B_i at the Σ5 (310)[001] STGB in NiAl (CsCl type) (areal solute density 1.29 atoms/nm²) was studied in DFT (r2SCAN), where its shortest boron-nickel distance equals 2.07 angstrom, its shortest boron-aluminum distance equals 2.25 angstrom and its extra boundary-normal displacement of the grains compared with the clean boundary (positive = expansion) equals 0.06 angstrom.